DFT results

Calculations on a pair made of a substitutional P impurity at the N site and Be at an interstitial site in wurtzite GaN (charge +1, spin 1/2, about Cs symmetry, nucleus: Ga with 4 N at 1.93 to 1.94 Å, 4.57 Å from the atom with the most spin) with PBEsol on HSE06 geometries (remark: this charge is never the stable one) yield an e²qQ/h for ⁶⁹Ga of -4.72 MHz and a spin density integrated over the atom's Voronoi cell of 0.009 electrons.

Calculations on a pair made of a substitutional Al impurity at the Ga site and a substitutional Ti impurity at the Ga site in β-Ga₂O₃ in #12 (charge 0, spin 1/2, on the Ga site with 6 O at a mean 2.00 Å and the Ga site with 6 O at a mean 2.00 Å, about C1 symmetry, nucleus: Ga with 4 O at 1.82 to 1.86 Å, 3.33 Å from the atom with the most spin) with r2SCAN on HSE06 geometries yield an e²qQ/h for ⁶⁹Ga of 14.8 MHz and a spin density integrated over the atom's Voronoi cell of 0.003 electrons.